DFT results

* Ge4SeS3 [P-1, triclinic], Y atom occupying a Ge lattice site, an ordered alloy, on the 2i site with 3 S neighbours at a mean 2.44 Å, with the pure elements as reservoirs: r2SCAN+rVV10 with HSE06 band edges (remark: not converged with the cell's size; not checked against measurements) formation energy with the Fermi level at midgap -3.97 eV, q minimizing the formation energy E_f(q) at E_F = E_g/2 above the VBM 1 e
* Al2MgO4 spinel [Fd-3m, cubic], Ag at an interstitial site, with the pure elements as reservoirs: HSE06 (remark: a lower state may be missing; not checked against measurements) formation energy with the Fermi level at midgap 6.65 eV, q minimizing the formation energy E_f(q) at E_F = E_g/2 above the VBM 1 e, E_form at the VBM (q = +3) 0.86 eV, E_form at the VBM (q = +2) 1.64 eV, E_form at the VBM (q = +1) 3.06 eV, E_form at the VBM (q = -1) 15.94 eV